Computed values

| Compound | Symmetry | System | Theory | Remark | Result |
|---|---|---|---|---|---|
| α-quartz SiO2 | P3221, trigonal | oxygen-site vacancy, charge 0 | DFT-r2SCAN | such values missed their lab check | initial-state ΔBE(O 1s) vs. defect-free crystal (single atom at r = 2.1 Å from defect center) -0.01 eV; initial-state O 1s core-level binding-energy shift relative to the perfect crystal (single atom 2.4 Å from the defect center, lower value of the 2 inequivalent sites at that distance) -0.03 eV; average initial-state O 1s core-level shift (CLS, binding-energy scale) from pristine bulk for 2 atoms in the shell 2.4 Å from the defect center, higher in value of the shell's 2 environments 0.05 eV; initial-state ΔBE(O 1s) vs. defect-free crystal (single atom at r = 2.5 Å from defect center) -0.06 eV; initial-state ΔBE(O 1s) vs. defect-free crystal (single atom at r = 2.6 Å from defect center) -0.04 eV; initial-state ΔBE(O 1s) vs. defect-free crystal (single atom at r = 3.3 Å from defect center) 0.05 eV |
| m-HfO2 | - | oxygen-site selenium, charge +2, on the O site with 3 Hf at 2.04 to 2.14 Å | DFT-r2SCAN | such values missed their lab check | initial-state ΔBE(O 1s) vs. defect-free crystal (single atom at r = 3.0 Å from defect center) 0.34 eV; initial-state ΔBE(O 1s) vs. defect-free crystal (single atom at r = 3.3 Å from defect center) 0.23 eV; initial-state O 1s core-level binding-energy shift relative to the perfect crystal (single atom 3.4 Å from the defect center, lower value of the 2 inequivalent sites at that distance) 0.35 eV; O 1s BE shift vs. defect-free bulk in the initial-state approximation (single atom 3.4 Å from the defect centre, higher-valued of 2 environments at this distance) 0.43 eV; initial-state ΔBE(O 1s) vs. defect-free crystal (single atom at r = 3.8 Å from defect center) 0.61 eV; initial-state ΔBE(O 1s) vs. defect-free crystal (single atom at r = 4.2 Å from defect center) 0.73 eV |